First-principles data

## ZnSnCSe [I212121], +0.75% strain applied along the [010] axis
PBE results
volume per atom: 20 Å3/atom